Simulation summary

| formula | case | method | remark | ⁷¹Ga QCC (C_Q) [MHz] | quadrupole asymmetry parameter η |
|---|---|---|---|---|---|
| low-density non-crystalline InGaZnO4 (mass density 4.75 g/cm³) | Ga atom (bonded to 4 O at 1.84 to 1.86 Å), melt-quench model no. 3, without defects | DFT-r2SCAN | such values missed their lab check; a learned potential made the glass | -4.1 | 0.50 |